First-principles data

Calculations on a short-circuited W(110)/ZrO2(001)/W(110) capacitor with a polar Pca2_1 film (8 cation planes thick, bcc W strained to fit the film, abrupt single-domain model, polarization counted from cubic fluorite, with 1/2 N added for each outermost cation at its top interface, polarized toward the top interface, at the interface that the polarization points toward) with r2SCAN+rVV10 (remark: not checked against measurements; the film reconstructed here) yield a greatest out-of-plane protrusion of the film's O atoms past its interfacial cation layer of 1.29 angstrom.